Simulation summary

With ωB97M-V//ωB97X-D3(BJ), we obtain for gaseous WHCl2⁺ (cation of: dichlorohydridotungsten) a multiplicity of the most stable spin state of 3. Calculations on the CH3O adlayer on the Si-terminated NiSi2(111) surface (1.15 nm² surface supercell) with r²SCAN+rVV10//rev-vdW-DF2 (remark: not checked against measurements; the surface itself rearranges; at best metastable in rev-vdW-DF2; may be far too high, as forms that rebuild the surface were set aside) yield an adlayer formation energy per adsorbate at 12.2 nm⁻², from CH4(g), H2O(g) and H2(g) of 0.77 eV.